Sc4PdPt2Ga (space group R-3m) was studied in MACE-MPA-0 (machine-learned potential), where its C$_{44}$ equals 35.10 GPa, its Poisson's ratio (Voigt–Reuss–Hill average) equals 0.338, its v$_{L}$ (polycrystal) equals 4.349 km s⁻¹, its polycrystalline shear wave velocity equals 2.154 km s⁻¹ and its Debye temperature (elastic) equals 273.7 K.
Cu2SiS2Te (space group Imm2) (on the lattice of Cu2GeS2Te) was studied in evGW@r²SCAN, where its computed electronic band gap equals 1.24 eV.
carbon diselenide (space group P4$_{2}$/mnm) (at 2 GPa) was studied in LDA, where its computed direct gap E$_{g}$,dir equals 1.857 eV.
Fe$_{6}$GaSi (space group P-6m2) was studied in r²SCAN, where its density of electronic states g(E) within roughly 0.2 eV on either side of the Fermi level equals 0.574 states/eV per atom, its spin polarization near E$_{F}$ equals -27.55 % and its maximum local spin moment equals 2.559 Bohr magnetons.
Within MACE-MPA-0 (machine-learned potential), iridium diselenide (space group P4$_{2}$/mnm) is found to have an E$_{f}$ of -0.08 eV atom⁻¹.
Within HSEsol, β-Ga2Se3 (space group Cc) (+2% uniaxial strain along [001], other dimensions held) is found to have a computed electronic band gap of 1.97 eV. When unstrained Ga2Se3 (β, Cc) is measured, the band gap is 1.96 eV (300 K, indirect, electroabsorption).
Within PET-OMAD-S (machine-learned potential), Ga$_{2}$N$_{4}$SnZn (space group Pm) is found to have a Hill-averaged shear modulus G$_{H}$ of 79.45 GPa, an aggregate Young's modulus Y (VRH) of 204.0 GPa, a Poisson's ratio (Voigt–Reuss–Hill average) of 0.284, a v$_{L}$ (polycrystal) of 6.435 km s⁻¹, a polycrystalline shear wave velocity of 3.536 km s⁻¹ and a Debye temperature (elastic) of 507.0 K.
MgPbSeTe (space group Pmn2$_{1}$) was studied in GGA-PBEsol, where its volume per atom equals 29.4 A^3/atom.
Within OFR2, Hf3Ta3Si4 (space group Amm2) (-1% uniaxial strain along [100]) is found to have a computed electronic band gap of 0.00 eV.
Ag3Cu4 (space group I4/mmm) (-2% biaxial strain in the (001) plane) was studied in PET-OMat-S (machine-learned potential), where its volume per atom equals 14.3 A^3/atom.
Within GGA-PBEsol, Mn$_{2}$Pd$_{9}$Zr (space group P4/mmm) (+1.2% uniaxial strain along [100]) is found to have a c of 11.57 Å, a volumetric mass density of 10.83 g cm⁻³, a mean nearest-neighbour (NN) spacing of 2.722 Å, a min. Pd–1NN distance of 2.689 Å, a maximum first-shell Pd–neighbour separation r$_{max}$ of 2.801 Å and a mean transverse strain ε$_{trans}$ of -0.450 %.
AgAuS (space group Ima2) was studied in rev-vdW-DF2, where its median optical transition energy equals 3.471 eV.
AuCu$_{3}$S$_{2}$ (space group R32) (+3% uniaxial strain along [0001]) was studied in N12-SX, where its computed electronic band gap equals 2.01 eV.
AgAuBGaO$_{4}$ (space group I-4) was studied in GGA-PBEsol, where its volume per atom equals 11.3 A^3/atom.
Hg$_{3}$S$_{2}$Se$_{4}$Zn$_{3}$ (space group Cm) was studied in r²SCAN, where its computed direct gap E$_{g}$,dir equals 0.536 eV.
Within GGA-PBEsol, CsO$_{2}$Y (space group P6$_{3}$/mmc) (at 10 GPa) is found to have a C$_{33}$ of 212.7 GPa, a C$_{44}$ of 38.99 GPa, a Poisson's ratio (Voigt–Reuss–Hill average) of 0.310, a v$_{L}$ (polycrystal) of 5.702 km s⁻¹, a polycrystalline shear wave velocity of 2.994 km s⁻¹ and a Debye temperature (elastic) of 392.6 K.